DFT results

[r2SCAN meta-GGA] CoAl2 intermetallic (I4/mmm): lightness in the CIE L*a*b* color space = 78, CIELAB a* (+ red, − green) = -1, CIELAB yellow-blue coordinate b* = 1, C* = 1
[r²SCAN+rVV10] HgIn2Se3S (P1): energy above the ground-state hull = 16 meV/atom, cohesive energy of the solid = 3.04 eV/atom, crystallographic density D_x = 5.97 g/cm³, ΔE_f with SOC = -0.583 eV/atom